DFT results

We ran harmonic transition-state theory on r²SCAN+rVV10//rev-vdW-DF2 on CH₃CH₂OH* → CH₂CH₂OH* + H* on Ir(111) at a MeCp precoverage of 1.9 nm⁻² (lateral cell area: 1.61 nm²) (remark: the same calculation in rev-vdW-DF2 missed its lab check on clean surfaces' barriers) and found that its log₁₀ of the forward rate constant k_f (s⁻¹) at 200 °C is 5.1, its log₁₀ of the forward rate constant k_f (s⁻¹) at 300 °C is 6.3, its log₁₀ of the forward rate constant k_f (s⁻¹) at 400 °C is 7.1 and its base-10 logarithm of the per-site reverse rate constant in s⁻¹ at 300 °C and unit coverages is 4.7.